{"formula": "monoclinic hafnium nickel platinum arsenide (Hf₃Ni₂Pt₂As₄)", "sg": "Pm, monoclinic", "xc": "DFT (r2SCAN)", "electrons per atom (filled shells, Hf 5d)": 3.1, "band centre from the Fermi level (filled shells, Hf 5d) [eV]": -3.48, "electrons per atom (filled shells, Ni 3d)": 8.9, "band centre from the Fermi level (filled shells, Ni 3d) [eV]": -2.42, "electrons per atom (filled shells, Pt 5d)": 8.8, "band centre from the Fermi level (filled shells, Pt 5d) [eV]": -4.13}
{"formula": "cubic Ca₃NF₃", "sg": "Pm3̄m, cubic", "xc": "DFT (r2SCAN)", "electrons per atom (filled shells, N 2p)": 5.0, "band centre from the valence band top (filled shells, N 2p) [eV]": -1.05, "electrons per atom (filled shells, F 2p)": 5.8, "band centre from the valence band top (filled shells, F 2p) [eV]": -6.06}
{"formula": "cubic Ge(SeO₃)₂", "sg": "Pa3̄, cubic", "xc": "DFT (r2SCAN)", "electrons per atom (filled shells, Ge 4s)": 0.6, "band centre from the valence band top (filled shells, Ge 4s) [eV]": -8.59, "electrons per atom (filled shells, Ge 4p)": 1.0, "band centre from the valence band top (filled shells, Ge 4p) [eV]": -5.52, "electrons per atom (filled shells, Se 4p)": 2.1, "band centre from the valence band top (filled shells, Se 4p) [eV]": -4.59}
{"formula": "cubic cesium thallium ytterbium fluoride (Cs₂TlYbF₆)", "sg": "Fm3̄m, cubic", "xc": "DFT (r2SCAN)", "electrons per atom (filled shells, Cs 5p)": 5.9, "band centre from the valence band top (filled shells, Cs 5p) [eV]": -7.20, "electrons per atom (filled shells, Tl 6s)": 1.8, "band centre from the valence band top (filled shells, Tl 6s) [eV]": -2.47, "electrons per atom (filled shells, Tl 6p)": 0.5, "band centre from the valence band top (filled shells, Tl 6p) [eV]": -4.22}
{"formula": "monoclinic rubidium mercury palladium chloride (RbHgPdCl₅)", "sg": "C2/c, monoclinic", "xc": "r2SCAN+rVV10", "electrons per atom (filled shells, Rb 4p)": 6.0, "band centre from the valence band top (filled shells, Rb 4p) [eV]": -9.45, "electrons per atom (filled shells, Hg 5d)": 10, "band centre from the valence band top (filled shells, Hg 5d) [eV]": -6.00, "electrons per atom (filled shells, Pd 4d)": 8.7, "band centre from the valence band top (filled shells, Pd 4d) [eV]": -1.77}
{"formula": "orthorhombic intermetallic ScCu₆In₆", "sg": "Immm, orthorhombic", "xc": "DFT (r2SCAN)", "electrons per atom (filled shells, Sc 3d)": 2.0, "band centre from the Fermi level (filled shells, Sc 3d) [eV]": -1.65, "electrons per atom (filled shells, Cu 3d)": 9.7, "band centre from the Fermi level (filled shells, Cu 3d) [eV]": -3.39, "electrons per atom (filled shells, In 5s)": 1.2, "band centre from the Fermi level (filled shells, In 5s) [eV]": -5.99}
{"formula": "orthorhombic barium tin oxide (Ba₃Sn₂O₇)", "sg": "Cmmm, orthorhombic", "xc": "r2SCAN+rVV10", "electrons per atom (filled shells, Ba 5p)": 5.9, "band centre from the valence band top (filled shells, Ba 5p) [eV]": -10.83, "electrons per atom (filled shells, Sn 5s)": 0.6, "band centre from the valence band top (filled shells, Sn 5s) [eV]": -6.58, "electrons per atom (filled shells, Sn 5p)": 0.9, "band centre from the valence band top (filled shells, Sn 5p) [eV]": -3.88}
{"formula": "KSc2InS4", "sg": "P-6m2", "xc": "DFT (r2SCAN)", "electrons per atom (filled shells, S 3p)": 4.9, "band centre from the valence band top (filled shells, S 3p) [eV]": -2.67}
{"formula": "monoclinic Pb₂SnAt₆", "sg": "C2/m, monoclinic", "xc": "r2SCAN+rVV10", "electrons per atom (filled shells, Pb 6s)": 2.0, "band centre from the valence band top (filled shells, Pb 6s) [eV]": -7.67, "electrons per atom (filled shells, Pb 6p)": 1.7, "band centre from the valence band top (filled shells, Pb 6p) [eV]": -3.04, "electrons per atom (filled shells, Sn 5s)": 2.0, "band centre from the valence band top (filled shells, Sn 5s) [eV]": -5.74}
{"formula": "tetragonal intermetallic Ba₂CuZn₇", "sg": "P4̄m2, tetragonal", "xc": "DFT (r2SCAN)", "electrons per atom (filled shells, Ba 5p)": 6.0, "band centre from the Fermi level (filled shells, Ba 5p) [eV]": -13.60, "electrons per atom (filled shells, Cu 3d)": 9.9, "band centre from the Fermi level (filled shells, Cu 3d) [eV]": -2.90, "electrons per atom (filled shells, Zn 3d)": 10, "band centre from the Fermi level (filled shells, Zn 3d) [eV]": -7.35}
{"formula": "orthorhombic intermetallic Y₂CuAg", "sg": "Amm2, orthorhombic", "xc": "DFT (r2SCAN)", "electrons per atom (filled shells, Y 4d)": 2.1, "band centre from the Fermi level (filled shells, Y 4d) [eV]": -1.78, "electrons per atom (filled shells, Cu 3d)": 9.7, "band centre from the Fermi level (filled shells, Cu 3d) [eV]": -3.20, "electrons per atom (filled shells, Ag 4d)": 9.7, "band centre from the Fermi level (filled shells, Ag 4d) [eV]": -5.69}
{"formula": "monoclinic strontium tin molybdenum oxide (Sr₂SnMoO₆)", "sg": "P2₁/c, monoclinic", "xc": "DFT (r2SCAN)", "electrons per atom (filled shells, O 2p)": 5.1, "band centre from the valence band top (filled shells, O 2p) [eV]": -4.72}
{"formula": "tetragonal LaVON", "sg": "P4/nmm, tetragonal", "xc": "DFT (r2SCAN)", "electrons per atom (filled shells, O 2p)": 4.6, "band centre from the Fermi level (filled shells, O 2p) [eV]": -5.08, "electrons per atom (filled shells, N 2p)": 4.1, "band centre from the Fermi level (filled shells, N 2p) [eV]": -5.33}
{"formula": "SrGa2Al2", "sg": "P4/nmm", "xc": "DFT (r2SCAN)", "electrons per atom (filled shells, Ga 4s)": 1.1, "band centre from the Fermi level (filled shells, Ga 4s) [eV]": -6.80, "electrons per atom (filled shells, Ga 4p)": 2.5, "band centre from the Fermi level (filled shells, Ga 4p) [eV]": -3.13, "electrons per atom (filled shells, Al 3p)": 2.2, "band centre from the Fermi level (filled shells, Al 3p) [eV]": -3.64}
{"formula": "tetragonal intermetallic La₅Co₂Ag", "sg": "I4/mcm, tetragonal", "xc": "DFT (r2SCAN)", "electrons per atom (filled shells, Ag 4d)": 9.7, "band centre from the Fermi level (filled shells, Ag 4d) [eV]": -5.04}
{"formula": "monoclinic intermetallic Ag₃AuZn₆", "sg": "P2₁/m, monoclinic", "xc": "DFT (r2SCAN)", "electrons per atom (filled shells, Ag 4d)": 9.9, "band centre from the Fermi level (filled shells, Ag 4d) [eV]": -5.43, "electrons per atom (filled shells, Au 5d)": 9.8, "band centre from the Fermi level (filled shells, Au 5d) [eV]": -5.16, "electrons per atom (filled shells, Zn 3d)": 10, "band centre from the Fermi level (filled shells, Zn 3d) [eV]": -7.84}
{"formula": "La2Ni7Al3", "sg": "P2/m", "xc": "DFT (r2SCAN)", "electrons per atom (filled shells, Al 3p)": 2.4, "band centre from the Fermi level (filled shells, Al 3p) [eV]": -3.38}
{"formula": "ScWMo2", "sg": "Imm2", "xc": "DFT (r2SCAN)", "electrons per atom (filled shells, Sc 3d)": 1.9, "band centre from the Fermi level (filled shells, Sc 3d) [eV]": -1.71, "electrons per atom (filled shells, W 5d)": 4.9, "band centre from the Fermi level (filled shells, W 5d) [eV]": -2.17, "electrons per atom (filled shells, Mo 4d)": 5.3, "band centre from the Fermi level (filled shells, Mo 4d) [eV]": -2.08}
{"formula": "Ba4GeAt4", "sg": "C2/m", "xc": "r2SCAN+rVV10", "electrons per atom (filled shells, At 6p)": 5.7, "band centre from the valence band top (filled shells, At 6p) [eV]": -3.75}
{"formula": "tetragonal LaPdSiN", "sg": "P4/nmm, tetragonal", "xc": "DFT (r2SCAN)", "electrons per atom (filled shells, La 5d)": 1.7, "band centre from the Fermi level (filled shells, La 5d) [eV]": -3.17, "electrons per atom (filled shells, La 4f)": 0.2, "band centre from the Fermi level (filled shells, La 4f) [eV]": -2.56, "electrons per atom (filled shells, Pd 4d)": 9.2, "band centre from the Fermi level (filled shells, Pd 4d) [eV]": -4.22}
{"formula": "tetragonal intermetallic TiRhPtIn", "sg": "I4̄m2, tetragonal", "xc": "DFT (r2SCAN)", "electrons per atom (filled shells, In 5s)": 1.1, "band centre from the Fermi level (filled shells, In 5s) [eV]": -7.12, "electrons per atom (filled shells, In 5p)": 2.4, "band centre from the Fermi level (filled shells, In 5p) [eV]": -4.01}
{"formula": "SnMoO2", "sg": "P2/c", "xc": "r2SCAN+U+rVV10", "electrons per atom (filled shells, O 2p)": 5.0, "band centre from the Fermi level (filled shells, O 2p) [eV]": -5.01}
{"formula": "orthorhombic barium calcium gallium oxide (BaCaGa₄O₈)", "sg": "Imm2, orthorhombic", "xc": "DFT (r2SCAN)", "electrons per atom (filled shells, Ba 5p)": 5.9, "band centre from the valence band top (filled shells, Ba 5p) [eV]": -10.22, "electrons per atom (filled shells, Ga 4s)": 0.5, "band centre from the valence band top (filled shells, Ga 4s) [eV]": -4.95, "electrons per atom (filled shells, Ga 4p)": 0.8, "band centre from the valence band top (filled shells, Ga 4p) [eV]": -2.90}
{"formula": "IrNb3(PO4)6", "sg": "R3", "xc": "DFT (r2SCAN)", "electrons per atom (filled shells, Ir 5d)": 7.0, "band centre from the valence band top (filled shells, Ir 5d) [eV]": -1.84, "electrons per atom (filled shells, Nb 4d)": 2.5, "band centre from the valence band top (filled shells, Nb 4d) [eV]": -6.76, "electrons per atom (filled shells, P 3p)": 1.0, "band centre from the valence band top (filled shells, P 3p) [eV]": -7.37}
{"formula": "triclinic C₁₃H₁₂N₂O", "sg": "P1̄, triclinic", "xc": "r2SCAN+rVV10", "electrons per atom (filled shells, C 2p)": 2.8, "band centre from the valence band top (filled shells, C 2p) [eV]": -4.65, "electrons per atom (filled shells, H 1s)": 0.7, "band centre from the valence band top (filled shells, H 1s) [eV]": -5.56, "electrons per atom (filled shells, O 2p)": 4.6, "band centre from the valence band top (filled shells, O 2p) [eV]": -2.87}
{"formula": "hexagonal intermetallic BaAgBi", "sg": "P6₃/mmc, hexagonal", "xc": "r2SCAN+rVV10", "electrons per atom (filled shells, Ba 5p)": 6.0, "band centre from the Fermi level (filled shells, Ba 5p) [eV]": -14.25, "electrons per atom (filled shells, Ag 4d)": 9.9, "band centre from the Fermi level (filled shells, Ag 4d) [eV]": -5.17, "electrons per atom (filled shells, Bi 6s)": 1.8, "band centre from the Fermi level (filled shells, Bi 6s) [eV]": -10.99}
{"formula": "orthorhombic lanthanum ruthenium copper germanide (La₃Ru₂Cu₂Ge₄)", "sg": "Immm, orthorhombic", "xc": "DFT (r2SCAN)", "electrons per atom (filled shells, Cu 3d)": 9.7, "band centre from the Fermi level (filled shells, Cu 3d) [eV]": -3.32, "electrons per atom (filled shells, Ge 4s)": 1.3, "band centre from the Fermi level (filled shells, Ge 4s) [eV]": -8.88, "electrons per atom (filled shells, Ge 4p)": 3.0, "band centre from the Fermi level (filled shells, Ge 4p) [eV]": -2.82}
{"formula": "orthorhombic intermetallic PdAuBi", "sg": "Cmcm, orthorhombic", "xc": "DFT (r2SCAN)", "electrons per atom (filled shells, Bi 6p)": 3.0, "band centre from the Fermi level (filled shells, Bi 6p) [eV]": -3.39}
{"formula": "triclinic HgPSe₂S", "sg": "P1̄, triclinic", "xc": "r2SCAN+rVV10", "electrons per atom (filled shells, Hg 5d)": 9.9, "band centre from the valence band top (filled shells, Hg 5d) [eV]": -6.53, "electrons per atom (filled shells, P 3p)": 3.0, "electrons per atom (filled shells, Se 4p)": 4.5, "band centre from the valence band top (filled shells, Se 4p) [eV]": -2.54, "electrons per atom (filled shells, S 3p)": 4.6}
{"formula": "ZrNb3V8", "sg": "P3m1", "xc": "DFT (r2SCAN)", "electrons per atom (filled shells, Zr 4d)": 3.2, "band centre from the Fermi level (filled shells, Zr 4d) [eV]": -1.31, "electrons per atom (filled shells, Nb 4d)": 4.3, "band centre from the Fermi level (filled shells, Nb 4d) [eV]": -1.48, "electrons per atom (filled shells, V 3d)": 4.0, "band centre from the Fermi level (filled shells, V 3d) [eV]": -1.21}
{"formula": "rhombohedral intermetallic Sr₂Pt₃Cu", "sg": "R3̄m, rhombohedral", "xc": "DFT (r2SCAN)", "electrons per atom (filled shells, Pt 5d)": 9.3, "band centre from the Fermi level (filled shells, Pt 5d) [eV]": -3.06, "electrons per atom (filled shells, Cu 3d)": 9.8, "band centre from the Fermi level (filled shells, Cu 3d) [eV]": -2.71}
{"formula": "orthorhombic intermetallic Fe₂RhPt", "sg": "Cmmm, orthorhombic", "xc": "DFT (r2SCAN)", "electrons per atom (filled shells, Fe 3d)": 6.4, "band centre from the Fermi level (filled shells, Fe 3d) [eV]": -3.78, "electrons per atom (filled shells, Rh 4d)": 8.4, "band centre from the Fermi level (filled shells, Rh 4d) [eV]": -2.79, "electrons per atom (filled shells, Pt 5d)": 9.0, "band centre from the Fermi level (filled shells, Pt 5d) [eV]": -4.24}